## Al2O3(0001) (α phase, clean surface), surface Al atom (bonded to 3 O, and to Cl of the adsorbate; 0.6 Å above the adsorbate-free surface's top heavy atom; one of 3 alike) beside reacted PCl3 (split into P (on O) and 3 × Cl (on Al)), coverage 0.73 per nm²
PBEsol ΔSCF on r2SCAN+rVV10 geometries results
remark: its lab check passed, but had no case like this; other products may be lower
binding energy offset of the aluminum 2p3/2 photoemission peak from the substrate's own peak: 0.18 eV